| crystal | space group | method | result |
|---|---|---|---|
| orthorhombic SiSe2 | Ibam | r²SCAN+rVV10 | C11 15.2 GPa; C12 11.1 GPa; C13 -1.3 GPa; C22 13.5 GPa; C23 6.3 GPa; C33 102 GPa |
| tetragonal Ba3Ag2Zn | P4/mmm | r²SCAN | Vzz at the Ag nucleus -1.39 ×10²¹ V/m²; quadrupole asymmetry parameter for silver 0.00; Vzz at the Zn nucleus 0.89 ×10²¹ V/m²; quadrupole asymmetry parameter for zinc 0.00; magnitude of CQ(Zn) 2.63 MHz; max. NQR freq. (Zn) 0.790 MHz |